Simulation summary

LDA on r²SCAN+rVV10 geometries gives a free-standing (111) film of 5 cation layers cut from monoclinic (P21/c) HfO2 (with 1 × (3 O replaced by 2 N) on each face per 49 Å² cell) (remark: not checked against measurements) a surface energy (mean of both faces, relative to the crystal and free NH3 and H2O at 0 K) of 3.38 J/m2, a relative energy (references: monoclinic P21/c bulk, free NH3 and free H2O, 0 K) of 1026.5 meV per cation, a substitution energy relative to the bare film per 3 O replaced with 2 N, with NH3 as reactant and H2O as product (negative if favourable) of 5.279 eV and a size of the vacuum-level shift from one face to the other of 0.00 eV. r²SCAN on r²SCAN+rVV10 geometries predicts that a free-standing (110) slab of tetragonal (P42/nmc) ZrO2 with 6 cation layers (indices for (a, b, c) = (3.6, 3.6, 5.2) Å, 1 H2O(ads) per 26 Å² on each side) (remark: the same calculation in r2SCAN+rVV10 missed its lab check; it may have no barrier to the lower form; only metastable) has a surface energy (mean of both faces, relative to the crystal and free H2O at 0 K) of 0.79 J/m2 and an energy of adsorption on the initially bare film, per H2O (negative when energetically favoured) of -1.795 eV. one-shot HSE06 on r²SCAN+rVV10 orbitals and geometries predicts that an isolated slab with 3 metal-atom layers built from bulk P21/c Hf0.5Zr0.5O2 in the (111) orientation (alternating Hf and Zr planes, 4 O per surface per 49 Å² cell replaced by 2 F each) (remark: not checked against measurements) has a surface energy (mean of both faces, relative to the crystal and free HF and H2O at 0 K) of -0.75 J/m2, a relative energy (references: monoclinic P21/c bulk, free HF and free H2O, 0 K) of -380.9 meV per cation, a total-energy change per oxygen atom of the bare film replaced by 2 F, with uptake of HF and release of H2O (exothermic if negative) of -1.549 eV and an ionization potential change ΔI compared with the bare slab (bulk valence band top to vacuum level, both faces averaged) of 2.64 eV.